DFT results

Compound	Method	Remark	Result
a-Al₀.₉Ca₀.₁O₁.₄₅ deposited on GaN	r2SCAN with hybrid band edges	a learned potential made the glass; this method failed a lab check: barrier for electrons	electron barrier 2.23 eV
Bi(0001) on YF3(010) (β-YF3 structure)	r2SCAN+rVV10 with HSE06 band edges	-	electron barrier 3.58 eV
Fm-3m Rh2P(111) on Cccm SrGa2Te4(110), fit 2	r2SCAN+rVV10 with HSE06 band edges	this method failed a lab check: a barrier's change between two metals on one substrate	electron barrier 0.137 eV; hole barrier 0.710 eV
Fddd TiSi2(111) on P63mc AlN(10-10)	r2SCAN+rVV10 with HSE06 band edges	this method failed a lab check: a barrier's change between two metals on one substrate	electron barrier 2.32 eV; hole barrier 3.33 eV